Computed values

(110) face of InP with no adsorbed species, recoil ejection of P from the surface, single trajectory, P bonded to 3 In atoms of the slab and 0.01 Å lower than the highest atom, given 6.791 eV of kinetic energy along the outward normal, 1.47 nm² supercell, T = 0 K | r2SCAN molecular dynamics | P rise (t = 8.34 fs): 0.53 Å | P rise (t = 17.64 fs): 1.07 Å | P rise (t = 26.81 fs): 1.50 Å | P rise (t = 40.29 fs): 2.02 Å | P rise (t = 56.26 fs): 2.51 Å | P rise (t = 77.59 fs): 3.05 Å